Simulation summary

* WSTe in #160, R3m configuration, 55% heteroatomic pairs: vdW-DF-C09 (remark: doubtful: it includes the strain energy of another functional's geometry) E − E(R3m order, 40% unlike pairs) -19.26 meV/atom
* Mg2CdZn2O5 in R3m, R3m order with 20% unlike pairs: SevenNet-l3i5 (machine-learned potential) E − E(R3m order, 40% unlike pairs) -1.580 meV/atom